Computed values

crystal; symmetry; theory; remark; result
La4Ag3Ga2; P-3m1; r2SCAN; -; "mean Bader basin volume (La) 24.8 Å³; mean Bader basin volume (Ag) 26.3 Å³; mean Bader basin volume (Ga) 28.1 Å³"
HoZn3P3; P63/mmc; r2SCAN; 4f levels left out; "energy above hull 0.0 meV/atom; density 5.62 g/cm³"
triclinic Ba2LaGaS5; P-1, No. 2; r2SCAN+rVV10; -; "field gradient Vzz (La) 4.70 ×10²¹ V/m²; field gradient's asymmetry (La) 0.57; quadrupole coupling size (La) 23.4 MHz; highest NQR line (La) 4.85 MHz; field gradient Vzz (Ga) -4.23 ×10²¹ V/m²; field gradient's asymmetry (Ga) 0.88"
tetragonal Cu2Au3; I4/mmm, No. 139; r2SCAN; -; "field gradient Vzz (Cu) -0.72 ×10²¹ V/m²; field gradient's asymmetry (Cu) 0.00; quadrupole coupling size (Cu) 3.81 MHz; highest NQR line (Cu) 1.90 MHz"
tetragonal Rb2SrOs2O7; I4/mmm, No. 139; r2SCAN; -; "energy above hull 12 meV/atom; cohesive energy 5.02 eV/atom; density 7.30 g/cm³; formation energy with spin-orbit coupling -1.740 eV/atom"
trigonal ZnCoTeO6; P-31c, No. 163; r2SCAN+U shifted to the HSE06 gap; -; "refractive index at long wavelengths 2.36; electronic permittivity 5.59; refractive index at 589 nm 2.57; birefringence at long wavelengths 0.239; birefringence at 589 nm 0.307; onset of direct absorption at 1 per μm 2.63 eV"
trigonal YbRe2O8; P-3m1, No. 164; r2SCAN+rVV10 shifted to the HSE06 gap; -; "refractive index at long wavelengths 2.69; electronic permittivity 7.26; refractive index at 589 nm 0.62; birefringence at long wavelengths 0.430; birefringence at 589 nm 1.246; onset of direct absorption at 1 per μm 1.10 eV"
orthorhombic Pd6Cu5P; Immm, No. 71; r2SCAN; -; "nearest neighbours (Pd–P) 2.42 Å; nearest neighbours (Pd–Cu) 2.51 Å"